Within r²SCAN, the Au vacancy on Al/Au-terminated fluorite AuAl2(110) (unreconstructed) (remark: not checked against measurements; its lowest form is Al vacancy plus Al on Au's site; a lower path may exist; may depend on the cell's size; this ideal face wouldn't be stable in equilibrium) is found to have a jump attempt frequency across [-110] in Vineyard's harmonic transition state theory of 83 THz and a modulus of the imaginary normal-mode frequency at the saddle-point configuration, across [-110] of 0.5 THz.
Within r²SCAN, the Al adatom on Al-terminated D513 Cu2Al3(0001) (most stable of the surface-atom displacements tried in the original surface cell) (remark: not checked against measurements; this form of the face wouldn't be stable in equilibrium) is found to have a Vineyard attempt frequency ν* of 43 THz and a saddle-point unstable-mode frequency (absolute value) of 1.1 THz.
the Ru vacancy on the Al/Ru-terminated (112) surface of Os2Al3-type Ru2Al3 (bulk-terminated, minimum-surface-energy termination) was studied in r²SCAN (remark: not checked against measurements; uses lower magnetic states in which it wasn't relaxed; this ideal face wouldn't be stable in equilibrium), where its ν0 along [-110] from the Vineyard formula equals 15 THz and its TS imaginary frequency, magnitude, [-110] direction equals 2.9 THz.
Within r²SCAN, the La atom adsorbed on La-terminated C15-Al2La(331) (bulk-terminated, minimum-surface-energy termination) (remark: not checked against measurements; its lowest form is La on Al's site plus Al adatom; a lower path may exist; uses lower magnetic states in which it wasn't relaxed; this ideal face wouldn't be stable in equilibrium) is found to have a jump attempt frequency across [-110] in Vineyard's harmonic transition state theory of 12 THz and a modulus of the imaginary normal-mode frequency at the saddle-point configuration, across [-110] of 1.4 THz.
Within r²SCAN, the Al adatom on HfAl(001) (CrB prototype, Al/Hf termination) (unreconstructed) (remark: not checked against measurements; uses lower magnetic states in which it wasn't relaxed; this ideal face wouldn't be stable in equilibrium) is found to have a ν0 along [100] from the Vineyard formula of 12 THz and a TS imaginary frequency, magnitude, [100] direction of 2.8 THz.
the calcium vacancy defect on the (010)-oriented surface of CrB-type CaSi terminated by Ca atoms (bulk-terminated, minimum-surface-energy termination) was studied in r²SCAN (remark: not checked against measurements; uses lower magnetic states in which it wasn't relaxed), where its ν0 along [001] from the Vineyard formula equals 9.2 THz and its TS imaginary frequency, magnitude, [001] direction equals 2.6 THz.
Within r²SCAN, the nickel vacancy at the silicon-terminated (011) face of NiSi in the MnP structure (bulk-terminated, minimum-surface-energy termination) (remark: not checked against measurements; a lower path may exist) is found to have a ν0 along [100] from the Vineyard formula of 110 THz and a TS imaginary frequency, magnitude, [100] direction of 2.6 THz.
Within r²SCAN, the Mo vacancy on Al/Mo-terminated A15 Mo3Al(100) (bulk-terminated, minimum-surface-energy termination) (remark: not checked against measurements; a lower path may exist; may include the magnetism of the slab's underside; uses lower magnetic states in which it wasn't relaxed; this ideal face wouldn't be stable in equilibrium) is found to have a Vineyard attempt frequency (along the slower of two perpendicular surface axes) of 18 THz and a magnitude of the saddle's imaginary frequency (along the slower of two perpendicular surface axes) of 2.2 THz.